Computed values

[r2SCAN+rVV10] SnBr2 (tin(II) bromide) (Pnma): formation energy = -0.82 eV atom⁻¹ [experiment: formation enthalpy = -63.6 kcal/mol (single crystal, 298 K)]
[DFT (r2SCAN)] RbB2F7 (C2): formation energy = -3.14 eV atom⁻¹
[DFT (r2SCAN)] KBaPdAs (potassium barium palladium arsenide) (Pnma): net spin moment = 0.00 μB/atom
[PBE linear response] intermetallic MnNi4Al (Cmcm), transition: Curie: θCW (linear response) = 718 K, linear-response magnon bandwidth W = 114 meV, spin wave stiffness coefficient calculated by the linear-response method = 327 meV Å²
[r2SCAN+rVV10] ZnGaAlTe4 (I-4): ρ = 5.27 g/cm3, decomposition energy (negative if stable) = 1 meV/atom, cohesive energy (E_coh) = 3.14 eV atom⁻¹
[DFT (r2SCAN)] hexagonal Y3Si5: net spin moment = 0.00 μB/atom
[a study of an altermagnet's splitting in HSE06 (with r2SCAN's k-mesh correction)] Li3Mn2Cu2P3 (lithium manganese copper phosphide) (I4mm) (remark: from a coarse k-mesh): mean AM spin splitting at the HSE06 level = 0.125 eV
[DFT (r2SCAN)] Li3InP2 (lithium indium phosphide) (I-42d): formation energy = -0.71 eV atom⁻¹
[DD-r2SCANH with spin-orbit coupling] Rb2TiTeS2 (Cmcm): minimum direct energy gap less the fundamental gap with the dielectric-dependent hybrid DD-r²SCANH = 0.00 eV
[GW (G₀W₀@r2SCAN)] TlBa2NbO6 (Fm-3m), start: r²SCAN: calculated VBM–CBM gap = 3.94 eV
[r2SCAN+U] GdVO4 (I41/a): largest local moment = 6.89 Bohr magnetons, volume magnetization μ0M = 0.00 T, E(lowest non-FM order) − E(FM) = -1 meV per magnetic atom
[r2SCAN+rVV10] AcPtSb (actinium platinum antimonide) (P6_3/mmc): G = 35 GPa, Young modulus = 94 GPa